[r²SCAN] monoclinic HfO₂ [P2₁/c], Mo atom occupying a Hf lattice site (MoHf), M_tot = 0 μ_B at q = +2, M_tot = 1 μ_B at q = +1 (remark: the host also self-traps holes; such values missed their lab check): emission FWHM at 0 K for hole capture in charge state +1 = 0.48 eV